Simulation summary

| Crystal | System | Functional | Number of gauche defects in the tails [per cell] | Mean number of surface anchoring bonds [per molecule] | Mean S_ads–Al_surf bond length [Å] |
|---|---|---|---|---|---|
| bare AlN(10-10) | ordered monolayer of the thiol C11H24OS (R-SH → RS* + H*, R = 11-hydroxyundecyl, H* on a surface anion), 3.24 molecules per nm², 1 per cell | rev-vdW-DF2 | 0 | 2 | 2.49 |